Computed values

PBEsol ΔSCF on r2SCAN geometries predicts that a Ga-site vacancy in 3C-gallium monophosphide (charge -3, atom: Ga with 4 P at 2.31 to 2.39 Å, 3.8 Å from the defect) (remark: such values missed their lab check, which had only other elements) has a Ga 2p core-electron binding energy shift (ΔCEBE) relative to the pristine lattice of -0.96 eV.
PBEsol ΔSCF on HSE06 geometries gives a Ga atom (bonded to 3 N at 1.92 to 1.98 Å; 1.8 Å from the defect's centre; 0.8 Å into the GaN from the interface at the Ga face (0001) of GaN) at an N vacancy (charge 0; spin moment 1 μB; 1.4 Å into the GaN from the interface at the Ga face (0001) of GaN) in a stack of Si3N4 on the polar planes of GaN (remark: atoms' shifts narrowly missed their lab check; one small model of the interface; the mean of any spin-split line; includes a move of the unpaired electrons, which photoemission may not show) a Ga 2p core-level shift relative to the same atom in the defect-free structure of 0.00 eV.
HSE06 ΔSCF on r2SCAN geometries gives a Ga atom (with a share of the trapped electrons; neighbours O at 1.87, 1.90 and 1.92 Å; nearest metal In at 2.64 Å; 1.58 Å from the defect) at an O vacancy (charge 0; the missing O was bonded to 1 In and 2 Ga; nearest metals Ga at 1.6 Å, In at 1.7 Å, Ga at 2.5 Å, Zn at 3.0 Å and Ga at 3.5 Å) in low-density non-crystalline InGaZnO4 (mass density 5.53 g/cm³) (remark: not checked against measurements; a learned potential made the glass) a Ga 2p BE shift vs. mean Ga BE of the defect-free film of -0.51 eV.
HSE06 ΔSCF on r2SCAN geometries gives a N substitutional on O complexed with a Ga substitutional on Zn in zincite (zinc monoxide) (charge 0, atom: Ga with 1 N at 1.84 Å and 3 O at 1.90 to 1.91 Å, part of the defect) (remark: such values missed their lab check, which had only other elements) a ΔE_B(Ga 2p) relative to Ga_Zn (q = +1) of -1.15 eV.
HSE06 ΔSCF on r2SCAN geometries gives the nearest metal to an H on metal at an O vacancy holding two H (charge 0) in a-In-Ga-O (cation ratio In:Ga = 1:1) (remark: not checked against measurements; a learned potential made the glass; some sites include a lasting rearrangement of the glass) a mean Ga 2p core-level binding-energy shift over 6 Ga sites (relative to the Ga mean in the defect-free film) of -0.11 eV, a Ga 2p CLS (min. of 6 Ga sites, site BE minus average Ga BE in the defect-free film) of -0.45 eV, a Ga 2p core-level binding energy shift relative to the Ga average in the defect-free film (maximum over 6 sites where the atom is Ga) of 0.14 eV and a Ga 2p XPS BE shift variability between sites where the probed atom is Ga (1 SD, n = 6) of 0.23 eV.
HSE06 ΔSCF on r2SCAN geometries gives a Ga atom (with a share of the trapped electrons; neighbours O at 1.89, 1.91 and 2.00 Å; nearest metal In at 2.76 Å; 1.65 Å from the defect) at an O vacancy (charge 0; the missing O was bonded to 1 In, 2 Ga and 1 Zn; nearest metals Ga at 1.6 Å, In at 1.7 Å, Ga at 2.5 Å, Zn at 2.6 Å and In at 3.8 Å) in amorphous In-Ga-Zn-O (In:Ga:Zn = 1:2:1) (remark: not checked against measurements; a learned potential made the glass) a Ga 2p BE shift vs. mean Ga BE of the defect-free film of -0.83 eV.
LAK ΔSCF on r2SCAN geometries predicts that a Ga atom (with a share of the trapped electrons; neighbours O at 1.94, 1.95 and 2.05 Å; nearest metal Zn at 2.42 Å; 4.25 Å from the defect) at interstitial H (charge -1; as a hydroxyl; nearest metals Zn at 2.6 Å, Zn at 2.6 Å, Zn at 2.6 Å, Zn at 2.7 Å and Zn at 2.7 Å) in a-Ga-Zn-O (cation ratio Ga:Zn = 2:1) (remark: not checked against measurements; a learned potential made the glass; metals trap two of the electrons, and in HSE06 such forms are almost never as stable as charge +1; includes a lasting rearrangement of the glass; without the cell's charged background, about 0.2 eV higher per unit of positive charge) has a Ga 2p BE shift vs. mean Ga BE of the defect-free film of -0.51 eV.
HSE06 ΔSCF on r2SCAN geometries gives a Ga atom (neighbours O at 1.88, 1.92, 1.96 and 1.97 Å; H at 1.86 Å; nearest metal In at 3.01 Å; 1.86 Å from the defect) at an O vacancy holding one H (charge +1; as H on metal; the missing O was bonded to 3 In and 1 Ga; nearest metals Ga at 2.0 Å, In at 2.3 Å, In at 2.4 Å, In at 2.5 Å and In at 2.9 Å) in amorphous In-Ga-Zn-O (In:Ga:Zn = 3:1:1) (remark: not checked against measurements; a learned potential made the glass; without the cell's charged background, about 0.2 eV higher per unit of positive charge) a Ga 2p BE shift vs. mean Ga BE of the defect-free film of 0.27 eV.
HSE06 ΔSCF on r2SCAN geometries gives a Ga atom (neighbours O at 1.82, 1.83, 1.85 and 1.91 Å; nearest metal Ga at 2.91 Å; 2.4 Å from the defect) at interstitial H (charge +1; as a hydroxyl; nearest metals Ga at 2.4 Å, Ga at 2.6 Å, In at 2.8 Å, Zn at 3.1 Å and In at 3.3 Å) in amorphous In-Ga-Zn oxide (In:Ga:Zn = 1:1:2) (remark: not checked against measurements; a learned potential made the glass; without the cell's charged background, about 0.2 eV higher per unit of positive charge) a Ga 2p BE shift vs. mean Ga BE of the defect-free film of 0.25 eV.
PBEsol ΔSCF on r2SCAN geometries gives a vacancy of Ga next to interstitial H in wurtzite GaN [P63mc] (charge -2, atom: Ga with 4 N at 1.86 to 2.00 Å, 3.1 Å from the defect) (remark: such values missed their lab check, which had only other elements) a Ga 2p core-electron binding energy shift (ΔCEBE) relative to the pristine lattice of -1.06 eV.
HSE06 ΔSCF on r2SCAN geometries gives a Ga atom (neighbours O at 1.86, 1.89, 1.93, 1.94 and 2.30 Å; nearest metal Ga at 3.05 Å) in a-In-Ga-O (cation ratio In:Ga = 2:1) (undefected host, quenched structure no. 1) (remark: not checked against measurements; a learned potential made the glass) a Ga 2p BE shift vs. mean Ga BE of the defect-free film of -0.15 eV.
PBEsol ΔSCF on HSE06 geometries gives a Ga atom (bonded to 1 H at 1.83 Å and 4 N at 1.99 to 2.04 Å; bonded to the added H; 6.1 Å into the Al0.25Ga0.75N from the interface at the N face (000-1) of GaN) at interstitial H (charge -1; 5.4 Å into the Al0.25Ga0.75N from the interface at the N face (000-1) of GaN) in a stack of coherently strained Al0.25Ga0.75N on GaN(0001) (remark: atoms' shifts narrowly missed their lab check; one small model of the interface; the alloy is an ordered stand-in) a Ga 2p core-level shift relative to the same atom in the defect-free structure of -0.68 eV, a ΔE_B^initial(Ga 2p) vs. the same atom without the defect of -0.64 eV and a final-state component of the Ga 2p CLS vs. the same atom in the defect-free cell of -0.04 eV.